Calculations on SiGeP2Br2 (C2) with rev-vdW-DF2 yield an average distance between Ge and its 2 nearest neighbours of 2.172 angstrom.